Computed values

crystal; symmetry; case; functional; remark; result; experiment
tungsten digermanide (WGe2); I4/mmm; Bi replacing W (BiW), 1 in 9; TM; doubtful: it includes the strain energy of another functional's geometry; substitution energy E_sub 4.33 eV; -
half-Heusler TiIrAs; F-43m; (110) slab, 6.2 Å film; HSE06; -; calculated bandgap 0.19 eV; -
V11Fe; Immm; (001) slab, 18.6 Å film; HSE06; -; electron work function 4.99 eV; -
Mg2Rh3In; Cmmm; (010) surface, 13.2 Å film; r2SCAN; -; "mean nearest-neighbor separation 2.688 Å; height difference between the highest and lowest nuclei in the film 11.21 Å; shortest interatomic distance 2.669 Å"; -
Ge7Si5C2; R3m; P replacing Ge (PGe) (site 7 of 7), 14.3% P; v2-sregTM; -; D(E) averaged from about 0.4 eV below to about 0.4 eV above E_F 0.137 states/eV per atom; -
Cs2NpBr6; Fm-3m; Cl replacing Br (ClBr), 1 in 24; HSE06; not the ground state; "total spin moment m_s of the cell 12 μB; maximum local spin moment 3.199 μB"; -
CoPtNi2Al2; P4mm; (110) slab, 4.0 Å film; HSE06; -; calculated bandgap 0.00 eV; -
Hf5C4N; C2/m; (100) slab, 4.7 Å film; r2SCAN; -; D(E) averaged from about 0.2 eV below to about 0.2 eV above E_F 0.830 states/eV per atom; -
SrN6; Fddd; -; HSE06; doubtful; formation energy from the elements -0.09 eV/atom; formation enthalpy 1.7 kcal/mol
TaSnPt2Se8; Pm; neutral vacant Se site (VSe) (site 5 of 8), 24-atom cell; r2SCAN+D3(BJ); -; "mean radial displacement of the defect's first coordination shell (positive outward) -0.021 Å; displacement d_max of the most displaced host atom 0.234 Å"; -
BaMgAg; Pnma; -; MACE-MPA-0 (machine-learned potential); -; V/N 31.0 Å³/atom; -
Co5GeSi4; P4/m; (110) slab, 13.6 Å film; HSE06; -; D(E) averaged from about 0.2 eV below to about 0.2 eV above E_F 0.194 states/eV per atom; -
Ga4Te2SeS; Pm; -; LDA; -; formation energy from the elements -0.44 eV/atom; -
In2GaN3; C2221; -; AK13; -; "calculated largest E_g near the Fermi energy 0.765 eV; calculated ε(lowest unoccupied) − ε(highest occupied) 0.765 eV"; -
InRhF6; C2/m; -; HSE06+D3; doubtful; electron effective mass 1.57 m_0; -
Li4Zn2SiGeS8; C2; -; HSE06; -; optical transition energy (median) 7.777 eV; -